With DFT (PBEsol), we obtain for the band of the wag of SH2 bonded to Zn (mixed with the rock of SH2 bonded to Zn; the higher in wavenumber of 2 such; one mode per cell) at the reacting site after the step S-H* + SiMe3(NMe2) → S-SiMe3* + HNMe2 on zinc-blende ZnS(110), with one H2S for each top Zn, a third of them split into SH and H (1.2 nm² cell) (remark: the product may have lower forms) a harmonic wavenumber of 807 cm^-1.

Calculations on the band of the O-H stretch of weakly hydrogen-bonded OH bonded to Si (one mode per cell) at the reacting site before the step Zn-O-H* + Hf(NMe2)4 → Zn-O-Hf(NMe2)3* + HNMe2 (earlier: ZnMe2 binds at O-H and loses Me as CH4, then H2O replaces the grafted group's Me with OH, releasing CH4) on α-cristobalite SiO2(101) with 4.9 single silanols per nm² (1.6 nm² cell) with rev-vdW-DF2 (remark: such values missed their lab check in r2SCAN+rVV10) yield a harmonic wavenumber of 3548 cm^-1.

Calculations on the band of the Ga-O stretch of OH bonded to Ga (2 modes per cell) at the reacting site after the step O-GaMe2* + H2O → O-GaMe(OH)* + CH4 (earlier: GaMe3 binds at O-H and loses Me as CH4) on InGaZnO4 (amorphous, surface OH: 6.9 nm⁻²) (computational cell 1.2 nm² in area) with DFT (PBEsol) (remark: such values missed their lab check in r2SCAN+rVV10; one small patch, and a learned potential made the glass; the product may have lower forms) yield an intensity-weighted band center in the harmonic approximation of 602 cm^-1.

Calculations on the band of the antisymmetric C-H stretch of CH3 bonded to N (mixed with the antisymmetric C-H stretch of CH3 bonded to Si; the higher in wavenumber of 2 such; 2 modes per cell) at the reacting site after the step SiMe2(NMe2)2 → SiMe2(NMe2)* + NMe2* on clean (0001) face of α-phase Al2O3 (computational cell 1.4 nm² in area) with r2SCAN+rVV10 (remark: such values missed their lab check in r2SCAN+rVV10; other bonds also changed, which the equation doesn't show; the product may have lower forms) yield an intensity-weighted band center in the harmonic approximation of 3129 cm^-1, an anharmonic vibrational frequency in the Morse approximation of 2999 cm^-1 and an ω_harm (D in place of H) of 2320 cm^-1.

With RPBE at r2SCAN's lattice, we obtain for the silicon–silver complex (Si_Zn–Ag_Zn) in wurtzite ZnO (P63mc) (charge +2, C1 symmetry, local vibrational mode: the 3rd highest of 4) (remark: its lab check passed, but had no case like this) a harmonic wavenumber of 808 cm^-1.

Calculations on the fluorine–sulfur complex (F_i–S_Si) in diamond cubic Si (charge 0, C1 but nearly Cs symmetry, local vibrational mode: the only one, mainly a stretch of Si-F) with HSE06 at r2SCAN's lattice yield a harmonic vibrational frequency (64-site supercell, single k-point) of 810 cm^-1.

With r2SCAN meta-GGA, we obtain for N on O's site in α-SnO (P4/nmm) (charge -1, S4 but nearly D2d symmetry, local vibrational mode: the only one, 2-fold degenerate) (remark: its lab check passed, but had no case like this) a harmonic wavenumber of 568 cm^-1, a harmonic vibrational frequency ω calculated with the smaller number of displacements used for comparing DFT functionals of 570 cm^-1 and a harmonic frequency ω with nitrogen-15 substituted for the defect's nitrogen-14 atom of 554 cm^-1.

Calculations on the band of the Rh-O stretch of O bonded to C and Rh (one mode per cell) at the reacting site after the step CoCp(CO)2 → Co(C5H5)(CO)* + CO* on bare Rh(111) (1.0 nm² cell) with r2SCAN+rVV10 (remark: such values missed their lab check in r2SCAN+rVV10; the product may have lower forms) yield a harmonic wavenumber of 303 cm^-1 and an ω_harm (D in place of H) of 302 cm^-1.

With HSE06 at r2SCAN's lattice, we obtain for a vacancy of O next to interstitial H in cubic Sc2O3 (Ia-3) (charge +1, C1 symmetry, local vibrational mode: the 2nd highest of 3) (remark: the H fills the vacancy) a harmonic wavenumber of 945 cm^-1.

Calculations on the band of the umbrella of CH3 bonded to Pt (2 modes per cell) at the reacting site after the step Pt(MeCp)Me3 → Pt(MeCp)Me2* + Me* on Ru(0001), with a quarter layer of O in hcp hollows (2×2) (1.0 nm² cell) with r2SCAN+rVV10 (remark: such values missed their lab check in r2SCAN+rVV10; the product may have lower forms) yield an intensity-weighted band center in the harmonic approximation of 1233 cm^-1 and an ω_harm (D in place of H) of 938 cm^-1.

With DFT (PBEsol), we obtain for the band of the Si-N stretch of NH2 bonded to Si (2 modes per cell) at the reacting site after the step N-H* + HfCl4 → N-HfCl3* + HCl on β-Si3N4(10-10) surface terminated with 4.5 NH2 and 4.5 NH per nm² (computational cell 1.3 nm² in area) (remark: such values missed their lab check in r2SCAN+rVV10; the product may have lower forms) an intensity-weighted band center in the harmonic approximation of 786 cm^-1.

With PBEsol at r2SCAN's lattice, we obtain for the manganese–magnesium complex (Mn_Ga–Mg_Ga) in hexagonal GaN (charge -1, Cs symmetry, local vibrational mode: the 3rd highest of 4, in a phonon gap) (remark: its lab check passed, but had no case like this) a harmonic wavenumber of 352 cm^-1.

Calculations on the vacancy–phosphorus complex (Vac_Si–P_Si) in 4H-SiC (4H polytype, charge -1, Cs symmetry, local vibrational mode: the 2nd highest of 2, mostly of atoms other than the defect's P, in a phonon gap) with PBEsol at r2SCAN's lattice (remark: its lab check passed, but had no case like this) yield a harmonic wavenumber of 716 cm^-1.

With HSE06 at r2SCAN's lattice, we obtain for silicon on the zirconium site (Si_Zr) in monoclinic ZrO2 (charge -1, C1 symmetry, local vibrational mode: the highest of 2, mainly a stretch of O-Si) (remark: its lab check passed, but had no case like this) a harmonic wavenumber of 874 cm^-1.

With DFT (PBEsol), we obtain for the band of the wag of CH2 bonded to C and N (3 modes per cell) at the reacting site after the step Si-H* + Hf(NEtMe)4 → Si-Hf(NEtMe)3* + HNEtMe on H-terminated Si0.5Ge0.5(100)-(2×1) (one H per dimer atom) (computational cell 1.2 nm² in area) (remark: one random arrangement of the alloy; the product may have lower forms) an intensity-weighted band center in the harmonic approximation of 1308 cm^-1.

With DFT (PBEsol), we obtain for the band of the skeletal bend at N bonded to two C and Ge (mixed with the motion of the slab's own bonds; skeletal bend at Ge bonded to three Ge and N; the lower in wavenumber of 2 such; one mode per cell) at the reacting site after the step Ge-H* + Hf(NEtMe)4 → Ge-NEtMe* + HfH(NEtMe)3 on Ge(100)-(2×1) with the dangling bond of each dimer atom saturated by H (computational cell 1.3 nm² in area) (remark: the product may have lower forms) a harmonic wavenumber of 297 cm^-1.

With HSE06 at r2SCAN's lattice, we obtain for the zinc–silicon complex (Zn_Ga–Si_Ga) in zinc-blende GaP (F-43m) (charge 0, Cs symmetry, local vibrational mode: the highest of 3, mainly a stretch of P-Si) a harmonic vibrational frequency (64-site supercell, single k-point) of 474 cm^-1.

Calculations on the band of the in-plane vibration of H bonded to three Mo (the lower in wavenumber of 2 such; one mode per cell) at the reacting site after the step C5H5* → C5H4* + H* (earlier: Cp is adsorbed alone) on bare Mo(110) surface (computational cell 1.1 nm² in area) with DFT (PBEsol) (remark: such values missed their lab check in r2SCAN+rVV10; the product may have lower forms) yield a harmonic wavenumber of 818 cm^-1.

With HSE06 at r2SCAN's lattice, we obtain for the lithium–indium complex (Li_Zn–In_Zn) in sphalerite ZnSe (charge 0, Cs symmetry, local vibrational mode: the 3rd highest of 3, mainly a stretch of Se-Li) a harmonic vibrational frequency (64-site supercell, single k-point) of 361 cm^-1.

With r2SCAN+rVV10, we obtain for the band of the antisymmetric Hf-O stretch of O bonded to three Hf (mixed with the symmetric Hf-O stretch of OH bonded to two Hf; the 3rd highest in wavenumber of 3 such; one mode per cell) at the reacting site after the step O-H* + HfCl4 → O-HfCl3* + HCl on hydroxylated m-HfO2(001) with 7.6 bridging OH/nm² (computational cell 1.1 nm² in area) (remark: such values missed their lab check in r2SCAN+rVV10; the product may have lower forms; less sure, as it couples to atoms that were held) a harmonic wavenumber of 513 cm^-1 and an ω_harm (D in place of H) of 509 cm^-1.

With PBEsol at r2SCAN's lattice, we obtain for the silicon–nitrogen complex (Si_Ga–N_As) in zinc-blende GaAs (charge -1, Cs symmetry, local vibrational mode: the 3rd highest of 5) a harmonic vibrational frequency (64-site supercell, single k-point) of 325 cm^-1.